crystal, symmetry, method, result
NaTmGeO4, No. 62, DFT-r2SCAN, mean Bader atomic volume of sodium 8.2 Å³; mean Bader atomic volume of thulium 12.7 Å³; mean Bader atomic volume of germanium 7.9 Å³; mean Bader atomic volume of oxygen 16.2 Å³
ScHfZn4, No. 216, DFT-r2SCAN, Zn–Zn nearest-neighbor distance 2.58 angstrom; minimum hafnium–zinc bond distance d_min 3.03 angstrom; minimum scandium–zinc bond distance d_min 3.03 angstrom
KSrPuBr6, No. 163, r²SCAN+rVV10, Pu magnetic moment 4.80 μ_B
YbThSi2O7, C2, DFT-r2SCAN, minimum silicon–oxygen bond distance d_min 1.62 angstrom; minimum thorium–oxygen bond distance d_min 2.31 angstrom; minimum ytterbium–oxygen bond distance d_min 2.33 angstrom
NbVW6, No. 65, DFT-r2SCAN, incompressibility 286 GPa
Cu2VO5, No. 58, r²SCAN shifted to the HSE06 gap, refractive index in the long-wavelength limit 2.83; high-frequency dielectric constant 8.01; refractive index at 589 nm 3.23; birefringence Δn at long wavelengths 0.811; Δn(589 nm) 1.074; direct-transition absorption onset at α = 1 × 10⁴ cm⁻¹ 1.63 eV
Rb2LiAlAs2, No. 72, r²SCAN+rVV10, mean Bader atomic volume of rubidium 29.2 Å³; mean Bader atomic volume of lithium 4.0 Å³; mean Bader atomic volume of aluminum 7.7 Å³; mean Bader atomic volume of arsenic 43.9 Å³
CaZn5, No. 191, DFT-r2SCAN, zinc 3d occupation number per atom 10; occupied Zn 3d band center relative to the Fermi level -7.66 eV
C10H13BiCl2O2, P-1, r²SCAN shifted to the HSE06 gap with spin–orbit coupling, index of refraction at 589 nm along a principal axis tilted 46° from a 1.81; RI at 589 nm (57° from the c axis) 1.91; RI at 589 nm (42° from the c axis) 1.93
Y2PdAl6Si4, No. 166, DFT-r2SCAN, yttrium 4d occupation number per atom 2.1; occupied Y 4d band center relative to the Fermi level -2.98 eV; palladium 4d occupation number per atom 9.3; occupied Pd 4d band center relative to the Fermi level -4.77 eV; aluminum 3p occupation number per atom 2.0; occupied Al 3p band center relative to the Fermi level -4.41 eV
Na3Mg2IrO6, No. 12, DFT-r2SCAN, electron DOS effective mass 6.5 m_0; N_c at 300 K 4.1e+20 cm^-3; energy offset of the next same-spin conduction band 0.15 eV; hole effective mass m_h* 3.4 m_0; hole DOS effective mass 11 m_0; N_V (300 K) 8.7e+20 cm^-3
BaEu(OH)2Cl2, No. 156, DFT-r2SCAN, energy above hull (E_hull) 38 meV/atom; cohesion energy 4.44 eV per atom; density 4.10 g/cc